Crystal & Symmetry & Method & Remark & Calculated smallest direct gap [eV] & experimental value \\
\hline
ZrHfS$_{2}$Se$_{2}$ & P3m1, No. 156 & LDA+SOC & doubtful: the gap is so narrow that the bands may be crossed or inverted & 0.948 & - \\
AlF3 & Pm-3m & PBE0 & - & 11.60 & AlF3 (R-3c): band gap 11.0 eV (approximate value) \\